{"compound": "calcium aluminum silicon nitride", "space_group": "P21, #4", "system": "neutral O at an interstitial site, 36-site supercell, all Δμ = 0 relative to the elemental phases", "method": "DFT-LDA", "remark": "doubtful: it includes the strain energy of another functional's geometry", "formation energy [eV]": -0.98}
{"compound": "InNa5O4 (010)", "space_group": "Pmmn, #59", "system": "3.8 Å thick film", "method": "HISS", "calculated direct gap E_g,dir [eV]": 2.623}
{"compound": "Ag2GaSnSr", "space_group": "Imm2, #44", "system": "neutral Ga self-interstitial, 25-site supercell, all Δμ = 0 relative to the elemental phases", "method": "DFT (PBEsol)", "formation energy [eV]": 1.04}
{"compound": "MgSn2Y (100)", "space_group": "I4/mmm, #139", "system": "4.5 Å thick film", "method": "DFT (PBEsol)", "remark": "doubtful", "density of states within about 0.2 eV of the Fermi energy [states/eV per atom]": 0.969}
{"compound": "Ca2InIr2Sn3", "space_group": "Cm, #8", "system": "neutral Ca vacancy (next to 3 In, 3 Ir and 7 Sn), 32-site supercell, all Δμ = 0 relative to the elemental phases", "method": "r2SCAN meta-GGA", "formation energy [eV]": 2.83}
{"compound": "TiTcPtAl", "space_group": "F-43m", "method": "HISS", "calculated max. energy gap near E_F [eV]": 0.916, "calculated energy of the lowest unoccupied state relative to the highest occupied state [eV]": 0.916}
{"compound": "Pt4S4Se3Te", "space_group": "P3m1", "system": "neutral S vacancy (site 4 of 4), 36-atom cell, from the pure elements", "method": "optB88-vdW", "remark": "doubtful: it includes the strain energy of another functional's geometry", "formation energy [eV]": 2.11}
{"compound": "BCo6Ta2 (111)", "space_group": "Fm-3m, #225", "system": "4.2 Å thick film", "method": "r2SCAN meta-GGA", "density of states within about 0.2 eV of the Fermi energy [states/eV per atom]": 0.795, "spin polarization near the Fermi level [%]": -75.28, "largest local spin magnetic moment μ_spin [μ_B]": 0.997}
{"compound": "In5P4Sb", "space_group": "Cm", "system": "(010) surface, 8.5 Å film", "method": "DFT (PBEsol)", "conduction band minimum below the vacuum level [eV]": 3.92}
{"compound": "CuSi4Ti4", "space_group": "C2/m, #12", "system": "neutral Si vacancy (9-fold site), calculated in a cell of 27 atoms", "method": "DFT (PBEsol)", "density of states within about 0.4 eV of the Fermi energy [states/eV per atom]": 0.650}
{"compound": "Ti5Cr", "space_group": "Cmmm", "system": "(100) surface, 6.7 Å film", "method": "DFT (PBEsol)", "γ_surf [J/m^2]": 2.12}
{"compound": "S5SeSn2Zr", "space_group": "Cm, #8", "system": "sheet, 2L", "method": "HSE06+D3", "calculated direct gap E_g,dir [eV]": 1.700}
{"compound": "YSc2AlC", "space_group": "P4/mmm", "system": "Lu substituting for Y, 1 in 8", "method": "SOGGA", "remark": "doubtful: the average over energy may be far from the value at the Fermi level itself, and can even change the other way", "density of states within about 0.4 eV of the Fermi energy [states/eV per atom]": 0.447}
{"compound": "At3Sb", "space_group": "R-3, #148", "method": "rVV10", "remark": "without LO-TO splitting", "top zone-centre optical mode [cm⁻¹]": 136}
{"compound": "K2CaBr4", "space_group": "C2/m", "system": "(100) surface, 6.1 Å film", "method": "r²SCAN+D3(BJ)-ATM", "γ_surf [J/m^2]": 0.24}
{"compound": "CoRh (110)", "space_group": "P4/mmm, #123", "system": "9.2 Å thick film", "method": "DFT (PBEsol)", "work function [eV]": 4.94}
{"compound": "NiPtRh2", "space_group": "P4/mmm, #123", "system": "substitutional Li on the Ni site, site fraction 1/8", "method": "r2SCAN meta-GGA", "substitution energy E_sub [eV]": -0.54}
{"compound": "ordered Sn0.0625Ge0.875Si0.0625", "space_group": "P3m1, #156", "method": "PET-OMAD-S (machine-learned potential)", "G_Hill [GPa]": 37.09, "Young's modulus (Voigt–Reuss–Hill average) [GPa]": 92.29, "stiffness matrix element C11 [GPa]": 111.1, "stiffness matrix element C12 [GPa]": 36.39, "stiffness matrix element C13 [GPa]": 29.33, "stiffness matrix element C33 [GPa]": 129.2}
{"compound": "Co3Nb2Sn", "system": "(10-10) film, approximately 9 Å thick, indexed in the ordered unit cell, with Ni on the outermost Co sites", "method": "DFT (PBEsol)", "nearest-neighbor distance averaged over all atoms [Å]": 2.370, "height difference Δz between the highest and lowest atoms [Å]": 7.397, "nearest-neighbor distance between a substituted site and the rest of the film [Å]": 2.416}
{"compound": "AsCdPSi (010)", "space_group": "Cc, #9", "system": "8.1 Å thick film", "method": "HISS", "calculated bandgap energy [eV]": 1.68}
{"compound": "AgGe4La2Pd3", "space_group": "C222, #21", "system": "substitutional Ga on the Ge site (site 1 of 3), site fraction 1/12", "method": "HSE12s", "density of states within about 0.4 eV of the Fermi energy [states/eV per atom]": 0.387}
{"compound": "AgZn4 (110)", "space_group": "I4/m, #87", "system": "8.7 Å thick film", "method": "DFT-LDA", "work function [eV]": 4.37}
{"compound": "GeSe3Tl2", "space_group": "P-1, #2", "system": "substitutional B on the Ge site, site fraction 1/6", "method": "optPBE-vdW", "remark": "doubtful: it includes the strain energy of another functional's geometry", "substitution energy E_sub [eV]": 1.22}
{"compound": "cadmium diarsenide", "space_group": "I4122, #98", "system": "substitutional Hf on the Cd site, site fraction 1/8", "method": "rSCAN", "remark": "doubtful: it includes the strain energy of another functional's geometry", "substitution energy E_sub [eV]": 0.90}
{"compound": "CoMnNi2Pt2", "space_group": "P2/m, #10", "method": "HSE06 hybrid DFT", "calculated bandgap energy [eV]": 0.00}
{"compound": "SrTiSn3", "space_group": "P63/mmc", "system": "(11-20) surface, 13.8 Å film", "method": "r²SCAN+SOC", "work function [eV]": 4.21}
{"compound": "Cd2HgSSe2", "space_group": "Cmc21", "method": "HSE06 hybrid DFT", "calculated bandgap energy [eV]": 1.16}
{"compound": "α-quartz germanium oxide", "system": "substitutional Se on the O site, doped with 16.7% selenium", "method": "WC", "calculated max. energy gap near E_F [eV]": 1.796, "calculated energy of the lowest unoccupied state relative to the highest occupied state [eV]": 1.796, "measured": "undoped GeO2 (hexagonal, quartz type, P3121): band gap 6.6 eV"}
{"compound": "Nb2Rh (101)", "space_group": "I4/mcm, #140", "system": "10.0 Å thick film", "method": "DFT (PBEsol)", "calculated bandgap energy [eV]": 0.00}
{"compound": "MgPd4Sn2 (0001)", "space_group": "R-3m, #166", "system": "21.7 Å thick film", "method": "HISS", "work function [eV]": 4.44}
{"compound": "rhombohedral barium bismuth oxide", "system": "substitutional Sn on the Bi site (site 1 of 2), site fraction 1/6", "method": "r2SCAN meta-GGA", "unit-cell parameter a [Å]": 6.135, "c-axis lattice parameter [Å]": 14.90, "⟨d⟩ from the doped site to its 6 NNs [Å]": 2.081, "change in average atomic volume [%]": -2.315}
{"compound": "BeSiSb2", "space_group": "I-42d", "system": "(110) surface, 8.2 Å film", "method": "r2SCAN meta-GGA", "ionization potential (IP) [eV]": 4.92}